DFT results

| formula | space group | system | theory | remark | result |
|---|---|---|---|---|---|
| SiO₂/Si(001) system with nitrogen incorporation | - | added O atom (bonded to 1 H at 0.96 Å and 1 Si at 1.64 Å with an angle of 125°; 0.2 Å into the amorphous SiO2 from the interface) at a Si dangling bond (backed by three Si) with added OH (charge 0; 0.1 Å into the Si from the interface) in a stack | r2SCAN ΔSCF on HSE06 geometries | atoms' shifts narrowly missed their lab check; one small model of the interface | core-level O 1s binding-energy shift (relative to the mean line inside the amorphous SiO2 without the defect) -1.11 eV |
| amorphous InGaZnO_x (In/Ga/Zn molar ratio 3/2/1) | - | O atom (neighbours Ga at 1.88 Å (which has 4 O), Zn at 1.97 Å (4 O), In at 2.05 Å (5 O); 2.72 Å from the defect) at an O vacancy (charge 0; the missing O was bonded to 1 In and 2 Ga; nearest metals Ga at 1.5 Å, In at 1.9 Å, Ga at 2.2 Å, Ga at 3.4 Å and Ga at 3.5 Å) | HSE06 ΔSCF on r2SCAN geometries | not checked against measurements; a learned potential made the glass | core-level O 1s binding-energy shift (relative to its element's mean in the defect-free film) 0.04 eV |
| α-cristobalite SiO₂(101) with 4.9 Q³ silanols/nm² | - | O atom (in C12H21O5Ti; bonded to C and Ti; accepting an H bond from O; one of 2 alike) of the adsorbed product of the step O-Ti(C5Me5)(OMe)2* + O3 → O-Ti(OMe)2(C5Me5O3)* (earlier: Ti(C5Me5)(OMe)3 binds at O-H and loses OMe as MeOH), coverage 0.61 per nm² | r2SCAN ΔSCF on r2SCAN+rVV10 geometries | not checked against measurements; the product may have lower forms | core-level O 1s binding-energy shift (relative to O bonded to C and Ti in gaseous Ti(C5Me5)(OMe)3) 0.92 eV; initial-state part of the O 1s shift (relative to O bonded to C and Ti in gaseous Ti(C5Me5)(OMe)3) 1.58 eV; final-state (screening) part of the O 1s shift (relative to O bonded to C and Ti in gaseous Ti(C5Me5)(OMe)3) -0.66 eV |
| amorphous ZrO2 on amorphous Al2O3 | - | O atom (bonded to 4 Zr at 2.19 to 2.36 Å; 4.5 Å from the defect's centre; 5.4 Å into the amorphous ZrO2 from the other interface) at an O vacancy (charge +2; 5.6 Å into the amorphous ZrO2 from the interface) in a stack | PBEsol ΔSCF on HSE06 geometries | atoms' shifts narrowly missed their lab check; one small model of the interface; includes a wider rearrangement of the stack | core-level O 1s binding-energy shift (relative to the mean line inside the amorphous ZrO2 without the defect) 0.19 eV; initial-state part of the O 1s shift (relative to the mean line inside the amorphous ZrO2 without the defect) 0.33 eV; final-state (screening) part of the O 1s shift (relative to the mean line inside the amorphous ZrO2 without the defect) -0.14 eV |
| amorphous InGaZnO_x (In/Ga/Zn molar ratio 1/4/1) | - | O atom (of a hydroxyl; neighbours Ga at 1.93 Å (which has 5 O), Zn at 1.99 Å (3 O), In at 2.45 Å (5 O); H at 0.999 Å; 1.0 Å from the defect) at interstitial H (charge -1; as a hydroxyl; nearest metals Ga at 2.4 Å, Zn at 2.5 Å, Ga at 2.8 Å, In at 2.8 Å and Zn at 3.0 Å) | LAK ΔSCF on r2SCAN geometries | a learned potential made the glass; metals trap two of the electrons, and in HSE06 such forms are almost never as stable as charge +1; without the cell's charged background, about 0.2 eV higher per unit of positive charge | core-level O 1s binding-energy shift (relative to its element's mean in the defect-free film) 0.69 eV |
| all-amorphous Al₂O₃-on-In₃GaZn₂O₈ stack | - | O atom (bonded to 1 N at 1.42 Å and 2 In at 2.17 to 2.23 Å; bonded to the added N; 6.9 Å into the amorphous In3GaZn2O8 from the other interface) at an O vacancy with added N (charge +4; spin moment 1 μB; 6.9 Å into the amorphous In3GaZn2O8 from the interface) in a stack | r2SCAN ΔSCF on HSE06 geometries | atoms' shifts narrowly missed their lab check; one small model of the interface; the mean of any spin-split line; includes a wider rearrangement of the stack; an unsure alignment; atoms move off their sites | core-level O 1s binding-energy shift (relative to the same atom without the defect) 3.39 eV |
| all-amorphous Al₂O₃-on-InGaZnO₄ stack | - | O atom (bonded to 1 H at 1.00 Å and 2 Ga at 1.80 to 2.00 Å; bonded to the added H; 2.4 Å into the amorphous InGaZnO4 from the interface) at an O vacancy with added 2 H (charge +4; 1.9 Å into the amorphous InGaZnO4 from the interface) in a stack | HSE06 ΔSCF | atoms' shifts narrowly missed their lab check; one small model of the interface; includes a wider rearrangement of the stack; atoms move off their sites; the passivant doesn't stay bonded at the defect | core-level O 1s binding-energy shift (relative to the same atom without the defect) 3.07 eV |
| amorphous In-Ga-Zn oxide (In:Ga:Zn = 5:1:6) | - | O atom (neighbours Zn at 1.98 Å (which has 3 O), Zn at 1.99 Å (4 O), Zn at 2.02 Å (4 O), In at 2.30 Å (6 O); 2.33 Å from the defect) at an O vacancy holding one H (charge +1; as H on metal; the missing O was bonded to 4 Zn; nearest metals Zn at 1.9 Å, Zn at 1.9 Å, Zn at 1.9 Å, Zn at 2.2 Å and Ga at 3.4 Å) | r2SCAN ΔSCF | not checked against measurements; a learned potential made the glass; without the cell's charged background, about 0.2 eV higher per unit of positive charge | core-level O 1s binding-energy shift (relative to its element's mean in the defect-free film) 0.43 eV |
| bare hexagonal La2O3(0001) | - | O atom (bonded to C, and to 3 La of the surface) of intact adsorbed Mo(CO)6, coverage 0.83 per nm² | PBEsol ΔSCF on r2SCAN+rVV10 geometries | its lab check passed, but had no case like this; the substrate's O line converged slowly; a bond of the surface opens; a little less sure, as it converged slowly | core-level O 1s binding-energy shift (relative to the substrate's own line) 2.29 eV |
| bare Si0.5Ge0.5(100), with buckled dimers (p(2×2)) | - | O atom (in C4H10AlO; bonded to C and Al, and to Si of the surface) of reacted AlMe2(OiPr) (split into C4H10AlO (on Ge and Si) and CH3 (on Si)), coverage 0.82 per nm² | HSE06 ΔSCF on r2SCAN+rVV10 geometries | not checked against measurements; one random arrangement of the alloy; other products may be lower | core-level O 1s binding-energy shift (relative to O bonded to C and Al in gaseous AlMe2(OiPr)) 1.25 eV |
| monoclinic HfO₂ | - | Ca_Hf-W_Hf pair, charge 0, atom: O with 1 W at 1.83 Å, 1 Hf at 2.19 Å and 1 Ca at 2.42 Å, 1.8 Å from the defect | r2SCAN ΔSCF | such values missed their lab check | core-level O 1s binding-energy shift (relative to the same site in the perfect crystal) 0.67 eV; core-level O 1s binding-energy shift (relative to the mean over O's sites in the perfect crystal) 0.43 eV; initial-state part of the O 1s shift (relative to the same site in the perfect crystal) 1.14 eV; final-state (screening) part of the O 1s shift (relative to the same site in the perfect crystal) -0.47 eV |
| amorphous In-Ga oxide (In:Ga = 1:2) | - | O atom (of a hydroxyl; neighbours Ga at 1.87 Å (which has 4 O), Ga at 2.20 Å (5 O), Ga at 2.31 Å (5 O); H at 1.008 Å; 1.01 Å from the defect) at interstitial H (charge +1; as a hydroxyl; nearest metals Ga at 2.2 Å, Ga at 2.4 Å, Ga at 2.7 Å, Ga at 2.7 Å and Ga at 2.8 Å) | HSE06 ΔSCF on r2SCAN geometries | a learned potential made the glass; includes a lasting rearrangement of the glass; without the cell's charged background, about 0.2 eV higher per unit of positive charge | core-level O 1s binding-energy shift (relative to its element's mean in the defect-free film) 1.05 eV |
| monoclinic ZrO₂ | P2₁/c | Ca_Zr-Si_Zr pair, charge -2, atom: O with 1 Si at 1.62 Å, 1 Zr at 2.02 Å and 1 Ca at 2.32 Å, 1.6 Å from the defect | PBEsol ΔSCF on r2SCAN geometries | such values missed their lab check | core-level O 1s binding-energy shift (relative to the same site in the perfect crystal) 0.26 eV; core-level O 1s binding-energy shift (relative to the mean over O's sites in the perfect crystal) 0.04 eV |
| pristine molybdenum (110) substrate | - | O atom (bonded to C and Ru, and to 2 Mo of the surface) of intact adsorbed Ru(acac)3, coverage 0.65 per nm² | r2SCAN ΔSCF on r2SCAN+rVV10 geometries | not checked against measurements; partly dissociated, with a bond stretched by over 18%; at best metastable, as a reacted form is lower | core-level O 1s binding-energy shift (relative to O bonded to 2 H in gaseous H2O, after adding the adsorbate-free surface's work function) -3.55 eV; initial-state part of the O 1s shift (relative to O bonded to 2 H in gaseous H2O, after adding the adsorbate-free surface's work function) 1.92 eV; final-state (screening) part of the O 1s shift (relative to O bonded to 2 H in gaseous H2O, after adding the adsorbate-free surface's work function) -5.47 eV |
| zinc-blende GaP | F4̄3m | Mg_Ga-O_P pair, charge 0, atom: O with 1 Mg at 2.10 Å and 3 Ga at 2.13 to 2.14 Å, part of the defect | r2SCAN ΔSCF | such values missed their lab check; one k-point can split like atoms by about 0.3 eV | core-level O 1s binding-energy shift (relative to O on P's site at charge +1) 0.10 eV; initial-state part of the O 1s shift (relative to O on P's site at charge +1) 0.11 eV; final-state (screening) part of the O 1s shift (relative to O on P's site at charge +1) -0.01 eV |
| Al₂O₃ (amorphous, 7.2 surface F per nm²) | - | O atom (bonded to H and C; donating an H bond to O) of intact adsorbed hexafluoroacetylacetone (enol), coverage 0.90 per nm² | HSE06 ΔSCF on r2SCAN+rVV10 geometries | not checked against measurements; one small patch, and a learned potential made the glass; the surface is metastable, as it has a lower form | core-level O 1s binding-energy shift (relative to O bonded to H and C in gaseous Hhfac) 0.19 eV |